Calculated properties

We ran r2SCAN on tetragonal Ca1 La3 Si8 (P4̄m2) and found that its field gradient Vzz (Ca) is -0.61 ×10²¹ V/m², its field gradient's asymmetry (Ca) is 0.00, its quadrupole coupling size (Ca) is 0.600 MHz and its highest NQR line (Ca) is 0.129 MHz. When C16H17NO2S (P-1) is calculated with r2SCAN+rVV10, the field gradient Vzz (N) is -9.92 ×10²¹ V/m², the field gradient's asymmetry (N) is 0.29, the quadrupole coupling size (N) is 4.90 MHz, the highest NQR line (N) is 4.04 MHz, the field gradient Vzz (S) is 3.04 ×10²¹ V/m² and the field gradient's asymmetry (S) is 0.39. We ran r2SCAN on hexagonal Bi1 C2 Sn1 Zr4 (P6̄m2) and found that its field gradient Vzz (Sn) is -34.2 ×10²¹ V/m², its field gradient's asymmetry (Sn) is 0.00, its field gradient Vzz (C) is 0.15 ×10²¹ V/m², its field gradient's asymmetry (C) is 0.00, its field gradient Vzz (Bi) is -53.7 ×10²¹ V/m² and its field gradient's asymmetry (Bi) is 0.00. We ran r2SCAN+U on cubic B7 Cr3 F1 O13 (F4̄3c) and found that its field gradient Vzz (Cr) is -1.78 ×10²¹ V/m², its field gradient's asymmetry (Cr) is 0.00, its quadrupole coupling size (Cr) is 6.47 MHz, its highest NQR line (Cr) is 3.23 MHz, its field gradient Vzz (F) is 0.115 ×10²¹ V/m² and its field gradient's asymmetry (F) is 0.00. We ran r2SCAN+U on triclinic Cr1 Mo1 O7 V1 (P1̄) and found that its field gradient Vzz (Cr) is -1.08 ×10²¹ V/m², its field gradient's asymmetry (Cr) is 0.84, its quadrupole coupling size (Cr) is 3.91 MHz, its highest NQR line (Cr) is 2.17 MHz, its field gradient Vzz (V) is -2.15 ×10²¹ V/m² and its field gradient's asymmetry (V) is 0.74. We ran r2SCAN+rVV10 on orthorhombic Ag1 Cl2 K5 O2 (Cmmm) and found that its field gradient Vzz (Ag) is -27.7 ×10²¹ V/m², its field gradient's asymmetry (Ag) is 0.11, its field gradient Vzz (O) is 8.34 ×10²¹ V/m², its field gradient's asymmetry (O) is 0.08, its quadrupole coupling size (O) is 5.16 MHz and its highest NQR line (O) is 1.55 MHz. When IrAg2Zn8 (Immm) is calculated with r2SCAN, the field gradient Vzz (Ag) is 3.91 ×10²¹ V/m² and the field gradient's asymmetry (Ag) is 0.90. We ran r2SCAN+rVV10 on tetragonal As1 Ca2 O1 Sb1 Sr2 (I4mm) and found that its field gradient Vzz (O) is 1.96 ×10²¹ V/m², its field gradient's asymmetry (O) is 0.00, its quadrupole coupling size (O) is 1.21 MHz and its highest NQR line (O) is 0.364 MHz. We ran r2SCAN on tetragonal P1 Pd5 Zn1 (P4/mmm) and found that its field gradient Vzz (Zn) is -0.28 ×10²¹ V/m², its field gradient's asymmetry (Zn) is 0.00, its quadrupole coupling size (Zn) is 0.829 MHz, its highest NQR line (Zn) is 0.249 MHz, its field gradient Vzz (P) is 0.21 ×10²¹ V/m² and its field gradient's asymmetry (P) is 0.00. When tetragonal Ag2 Cs2 S4 Sn1 (P4₂/mcm) is calculated with r2SCAN+rVV10, the field gradient Vzz (Sn) is -1.71 ×10²¹ V/m², the field gradient's asymmetry (Sn) is 0.00, the field gradient Vzz (S) is 10.6 ×10²¹ V/m², the field gradient's asymmetry (S) is 0.70, the quadrupole coupling size (S) is 17.7 MHz and the highest NQR line (S) is 9.56 MHz. We ran r2SCAN on tetragonal Co4 Ni1 Sc5 (P4/mmm) and found that its field gradient Vzz (Ni) is -0.56 ×10²¹ V/m², its field gradient's asymmetry (Ni) is 0.00, its quadrupole coupling size (Ni) is 2.21 MHz and its highest NQR line (Ni) is 1.11 MHz. When cubic F6 Fr2 Lu1 Rb1 (Fm3̄m) is calculated with r2SCAN, the field gradient Vzz (Fr) is 0.00 ×10²¹ V/m², the field gradient Vzz (Rb) is 0.00 ×10²¹ V/m², the field gradient Vzz (Lu) is 0.00 ×10²¹ V/m², the field gradient Vzz (F) is 0.54 ×10²¹ V/m² and the field gradient's asymmetry (F) is 0.00.